Calculated properties

Within DFT-LDA, KHCl2 in I4/mcm is found to have a Debye temperature derived from elastic moduli of 278.2 K. Within GGA-PBEsol, AuNaS in No. 63 is found to have a Debye temperature derived from elastic moduli of 134.9 K and a harmonic mean of the directional hole effective masses of 0.746 m₀. CuAgSbO3 in No. 7 was studied in GGA-PBEsol, where its Debye temperature derived from elastic moduli equals 249.0 K. Within GGA-PBEsol, CsRbLi4As2 in No. 25 is found to have a Debye temperature derived from elastic moduli of 216.9 K. Cd4HgS4Te in Imm2 was studied in r²SCAN, where its Debye temperature derived from elastic moduli equals 187.3 K. KAlTe2 in No. 140 was studied in SevenNet-l3i5+D3(BJ) (machine-learned potential), where its Debye temperature derived from elastic moduli equals 183.9 K. Within r²SCAN, InGa3Al3As7 in No. 160 is found to have a Debye temperature derived from elastic moduli of 348.6 K. HfIr in P4/mmm was studied in GGA-PBEsol, where its Debye temperature derived from elastic moduli equals 251.7 K.